Formula & System & Theory & Remark & Dissociation energy at 0 K [eV] \\
\hline
gas-phase dissociation AlMe(iPr)⁺ → AlMe⁺ + iPr & - & ωB97M-V//ωB97X-D3(BJ) & not checked against measurements & 3.13 \\
gas-phase dissociation CH2FCF3⁻ (much stretched) → CF3CH2⁻ + F & parent molecule: 1,1,1,2-tetrafluoroethane & ωB97M-V//ωB97X-D3(BJ) & not checked against measurements; the ion is at best metastable & 2.66 \\
bond cleavage in isolated RuBr2(CO)2⁻ giving RuBr2(CO)⁻ + CO & - & ωB97M-V//ωB97X-D3(BJ) & not checked against measurements & 1.50 \\
the gas-phase dissociation GeMe2Br⁻ → GeMe2 + Br⁻ & - & ωB97M-V//ωB97X-D3(BJ) & not checked against measurements; a structure keeps a stray imaginary mode & 1.36 \\